Computed values

RPBE predicts that regular Zn-O bond near the a-Al₂O₃/a-In₃GaZn₂O₈ interface (0.6 Å into the amorphous In3GaZn2O8 from interface 2, total charge 0, reaction: Zn-O + H2 → Zn-H + H-O) (remark: one path at one site in one model; may include a change elsewhere in the stack; the reactants have a lower arrangement; not checked against measurements) has an activation barrier in the forward direction of 0.19 eV and an energy change of the reaction (products minus reactants) of -0.79 eV. HISS predicts that an O vacancy near the interface of amorphous HfO2 on amorphous SiO2 (0.8 Å into the amorphous SiO2 from interface 1, total charge 0, reaction: the O vacancy + H2 → 2 H on its cations) (remark: one path at one site in one model; the bonds that change differ from those named; may include a change elsewhere in the stack; not checked against measurements) has an activation barrier in the forward direction of 2.86 eV, an activation energy of the reverse reaction of 1.99 eV and an energy change of the reaction (products minus reactants) of 0.87 eV. r²SCAN+rVV10 predicts that a Ga dangling bond (backed by two As and one O) near the interface of Al2O3 on cation-terminated In0.5Ga0.5As(001) (0.5 Å into the In0.5Ga0.5As from interface 2, the lower cation-terminated (001) face of In0.5Ga0.5As against Al2O3, total charge 0, reaction: Ga• + HCl → Ga-Cl + H) (remark: one path at one site in one model; the dangling bond's spin starts on another atom; the released atom ends up bonded, not free; not checked against measurements) has an activation barrier in the forward direction of 0.06 eV. HISS gives regular Si-Si bond near the SiO₂/Si(001) interface (0.2 Å into the amorphous SiO2 from interface 2, total charge 0, reaction: Si-Si + H2O → Si-OH + H-Si) (remark: one path at one site in one model; the bonds that change differ from those named; an end point may not be fully relaxed; not checked against measurements) an activation barrier in the forward direction of 2.55 eV, an activation energy of the reverse reaction of 2.13 eV and an energy change of the reaction (products minus reactants) of 0.42 eV. HISS predicts that a regular O atom near the interface of amorphous SiO2 on amorphous InGaZnO4 (model 2) (1.7 Å into the amorphous SiO2 from interface 1, total charge +1, reaction: O-H → H on another O, sought towards the channel's middle) (remark: one path at one site in one model; the start is hardly a minimum; not checked against measurements) has an activation barrier in the forward direction of 0.05 eV and an energy change of the reaction (products minus reactants) of -1.25 eV. r2SCAN meta-GGA gives an O vacancy near the interface of amorphous Al2O3 on bixbyite In2O3(001) (5.2 Å into the amorphous Al2O3 from interface 1, total charge +1, reaction: H in the O vacancy → the vacancy + H on a nearby anion) (remark: one path at one site in one model; may include a change elsewhere in the stack; not checked against measurements) an activation barrier in the forward direction of 2.56 eV. RPBE gives a C dangling bond on a top-layer C_Si antisite back-bonded to three C atoms near the polar-face SiO₂/4H-SiC interface (model 4) (0.9 Å into the 4H-SiC from interface 1, the Si face, (0001), of 4H-SiC against SiO2, total charge 0, reaction: C• + H2 → C-H + H) (remark: one path at one site in one model; the same calculation in HSE06 missed its lab check) an activation barrier in the forward direction of 0.60 eV, an activation energy of the reverse reaction of 0.07 eV and an energy change of the reaction (products minus reactants) of 0.53 eV. RPBE predicts that O-vacancy defect near the interface of an amorphous HfO₂ film on amorphous InGa₃Zn₂O₈ (2.6 Å into the amorphous InGa3Zn2O8 from interface 2, total charge 0, reaction: the O vacancy + H2 → 2 H on its cations) (remark: one path at one site in one model; the H2 is bound to the site; not checked against measurements) has an activation barrier in the forward direction of 0.44 eV, an activation energy of the reverse reaction of 1.01 eV and an energy change of the reaction (products minus reactants) of -0.56 eV. r2SCAN meta-GGA predicts that O-vacancy defect near the interface of an amorphous Al₂O₃ film on amorphous InGaZnO₄ (1.6 Å into the amorphous InGaZnO4 from interface 2, total charge +1, reaction: H in the O vacancy → the vacancy + H on a nearby anion) (remark: one path at one site in one model; not checked against measurements) has an activation barrier in the forward direction of 1.49 eV. r2SCAN meta-GGA predicts that trivalent Si center back-bonded to two Si atoms and one O atom near the interface of Si(001)/SiO₂/HfO₂ (0.5 Å into the Si from interface 4, the lower (001) face of Si against SiO2, total charge -1, reaction: Si-H + H in a bond of the channel → bare Si + H2) (remark: one path at one site in one model; the bonds that change differ from those named; the same calculation in HSE06 missed its lab check) has an activation barrier in the forward direction of 1.41 eV. r2SCAN meta-GGA gives oxygen vacancy (V_O) in the vicinity of the Si₄O₅N₂/Si(001) interface (0.3 Å into the amorphous Si4O5N2 from interface 1, total charge 0, reaction: Si-Si + H2 → Si-H + H-Si) (remark: one path at one site in one model; not checked against measurements) an activation barrier in the forward direction of 1.40 eV, an activation energy of the reverse reaction of 2.22 eV and an energy change of the reaction (products minus reactants) of -0.82 eV. r2SCAN meta-GGA gives the (Ge)(O)(Si)Si dangling-bond center, with the DB on the central Si, near the SiO₂/Si₀.₅Ge₀.₅(001) interface (Si₀.₅Ge₀.₅ coherently strained to Si) (0.7 Å into the Si0.5Ge0.5 from interface 2, total charge +1, reaction: among the atoms of Si-H + H in a bond of the channel, a step that breaks Si-H and Si-H and forms Si-Si and H-H) (remark: one path at one site in one model; a more direct path may be much lower; the same calculation in HSE06 missed its lab check) an activation barrier in the forward direction of 0.92 eV and an activation energy of the reverse reaction of 0.50 eV. r2SCAN meta-GGA gives O-vacancy defect near the interface of an amorphous HfO₂ film on amorphous InGaZn₄O₇ (2.0 Å into the amorphous InGaZn4O7 from interface 2, total charge +1, reaction: H in the O vacancy → the vacancy + H on a nearby anion) (remark: one path at one site in one model; may include a change elsewhere in the stack; not checked against measurements) an activation barrier in the forward direction of 1.83 eV, an activation energy of the reverse reaction of 1.50 eV and an energy change of the reaction (products minus reactants) of 0.33 eV. RPBE gives a Si dangling bond (backed by three N) near the interface of Si3N4 on the polar faces of GaN (1.0 Å into the amorphous Si3N4 from interface 2, the N face, (000-1), of GaN against Si3N4, total charge 0, reaction: Si• + H2 → Si-H + H) (remark: one path at one site in one model; not checked against measurements) an activation barrier in the forward direction of 0.63 eV. LC-ωPBE gives an N dangling bond (backed by two Ga and one Al) near the interface of Si3N4 on the polar faces of Al0.25Ga0.75N (1.0 Å into the Al0.25Ga0.75N from interface 2, the N face, (000-1), of Al0.25Ga0.75N against Si3N4, total charge 0, reaction: N• + H2 → N-H + H) (remark: one path at one site in one model; the dangling bond's spin starts on another atom; the bonds that change differ from those named; the released atom ends up bonded, not free; an end point may not be fully relaxed; more than one step, with one saddle converged; the path dips below its start; not checked against measurements) an activation barrier in the forward direction of 0.17 eV. RPBE gives an O vacancy near the interface of SiO₂ on Si₀.₇₅Ge₀.₂₅(001) at the in-plane lattice constant of Si (0.1 Å into the amorphous SiO2 from interface 1, total charge 0, reaction: Si-Si + H2 → Si-H + H-Si) (remark: one path at one site in one model; not checked against measurements) an activation barrier in the forward direction of 2.18 eV, an activation energy of the reverse reaction of 2.44 eV and an energy change of the reaction (products minus reactants) of -0.26 eV. r2SCAN meta-GGA gives regular O site near the interface between amorphous InGaZn₄O₇ and amorphous Al₂O₃ on top of it (5.1 Å into the amorphous Al2O3 from interface 2, total charge +1, reaction: O-H → H on another O, sought towards the channel's middle) (remark: one path at one site in one model; not checked against measurements) an activation barrier in the forward direction of 1.60 eV. HISS predicts that an O vacancy near the interface of amorphous SiO2 on β-Ga2O3(-201) (1.0 Å into the β-Ga2O3 from interface 1, total charge +1, reaction: H in the O vacancy → the vacancy + H on a nearby anion) (remark: one path at one site in one model; not checked against measurements) has an activation barrier in the forward direction of 2.30 eV, an activation energy of the reverse reaction of 0.47 eV and an energy change of the reaction (products minus reactants) of 1.83 eV. r2SCAN meta-GGA gives a Si dangling bond (backed by one Ge, one O and one Si) near the interface of HfO₂/SiO₂ on Si₀.₅Ge₀.₅(001) strained to Si (0.4 Å into the Si0.5Ge0.5 from interface 4, the lower (001) face of Si0.5Ge0.5 against SiO2, total charge 0, reaction: Si• + H2 → Si-H + H) (remark: one path at one site in one model; the released atom ends up bonded, not free; the same calculation in HSE06 missed its lab check) an activation barrier in the forward direction of 0.99 eV. HISS gives a regular Al-O bond near the interface of amorphous Al2O3 on amorphous InGa3Zn2O8 (1.9 Å into the amorphous Al2O3 from interface 1, total charge 0, reaction: Al-O + H2 → Al-H + H-O) (remark: one path at one site in one model; not checked against measurements) an activation barrier in the forward direction of 0.90 eV, an activation energy of the reverse reaction of 0.13 eV and an energy change of the reaction (products minus reactants) of 0.77 eV. r2SCAN meta-GGA gives a Ga dangling bond (backed by two Sb and one O) near the interface of Al2O3 on Ga-terminated GaSb(001) (0.2 Å into the GaSb from interface 1, the upper cation-terminated (001) face of GaSb against Al2O3, total charge 0, reaction: Ga• + H2 → Ga-H + H) (remark: one path at one site in one model; the released atom ends up bonded, not free; not checked against measurements) an activation barrier in the forward direction of 1.24 eV. r²SCAN+rVV10 predicts that an O vacancy near the interface of amorphous HfO2 on amorphous InGaZnO4 (2.0 Å into the amorphous InGaZnO4 from interface 2, total charge 0, reaction: the O vacancy + H2 → 2 H on its cations) (remark: one path at one site in one model; not checked against measurements) has an activation barrier in the forward direction of 0.79 eV, an activation energy of the reverse reaction of 1.08 eV and an energy change of the reaction (products minus reactants) of -0.29 eV. r2SCAN meta-GGA gives an O vacancy in the interfacial region of orthorhombic Hf₀.₅Zr₀.₅O₂(100) on amorphous SiO₂ (1.8 Å into the amorphous SiO2 from interface 1, total charge 0, reaction: Si-Si + H2O → Si-OH + H-Si) (remark: one path at one site in one model; the bonds that change differ from those named; not checked against measurements) an activation barrier in the forward direction of 2.13 eV, an activation energy of the reverse reaction of 1.81 eV and an energy change of the reaction (products minus reactants) of 0.32 eV. RPBE gives O-vacancy defect near the interface of an amorphous HfO₂ film on amorphous In₂O₃ (6.5 Å into the amorphous In2O3 from interface 2, total charge 0, reaction: the O vacancy + H2 → 2 H on its cations) (remark: one path at one site in one model; not checked against measurements) an activation barrier in the forward direction of 0.58 eV, an activation energy of the reverse reaction of 0.49 eV and an energy change of the reaction (products minus reactants) of 0.09 eV. HSE06 hybrid DFT gives an O vacancy near the interface of amorphous Al2O3 on ZnO(11-20) (1.7 Å into the amorphous Al2O3 from interface 1, total charge +1, reaction: H in the O vacancy → the vacancy + H on a nearby anion) (remark: one path at one site in one model; not checked against measurements) an activation barrier in the forward direction of 2.15 eV, an activation energy of the reverse reaction of 0.32 eV and an energy change of the reaction (products minus reactants) of 1.83 eV. r2SCAN meta-GGA gives a threefold-coordinated Ga with a dangling bond, bonded to two As and one O, near the interface of Al₂O₃ on the Ga-terminated GaAs(001) surface (0.8 Å into the GaAs from interface 1, the upper cation-terminated (001) face of GaAs against Al2O3, total charge 0, reaction: Ga-H + HF → Ga-F + H2) (remark: one path at one site in one model; the start is hardly a minimum; not checked against measurements) an activation barrier in the forward direction of 0.01 eV. HISS gives O-vacancy defect near the interface of an amorphous La₂O₃ film on amorphous SiO₂ (2.4 Å into the amorphous La2O3 from interface 1, total charge +1, reaction: H in the O vacancy → the vacancy + H on a nearby anion) (remark: one path at one site in one model; may include a change elsewhere in the stack; not checked against measurements) an activation barrier in the forward direction of 2.71 eV, an activation energy of the reverse reaction of 1.03 eV and an energy change of the reaction (products minus reactants) of 1.68 eV. r²SCAN+rVV10 predicts that regular Zn-O bond near the a-HfO₂/a-In₃GaZn₂O₈ interface (0.9 Å into the amorphous HfO2 from interface 1, total charge 0, reaction: Zn-O + H2 → Zn-H + H-O) (remark: one path at one site in one model; the bonds that change differ from those named; not checked against measurements) has an activation barrier in the forward direction of 1.05 eV, an activation energy of the reverse reaction of 0.84 eV and an energy change of the reaction (products minus reactants) of 0.21 eV. HISS predicts that a twofold-coordinated N with a dangling bond (bonded to two Si) near the Si₃N₄/Si(001) interface (1.6 Å into the amorphous Si3N4 from interface 1, total charge 0, reaction: N-H → bare N + H on a nearby anion) (remark: one path at one site in one model; not checked against measurements) has an activation barrier in the forward direction of 1.67 eV, an activation energy of the reverse reaction of 0.43 eV and an energy change of the reaction (products minus reactants) of 1.24 eV.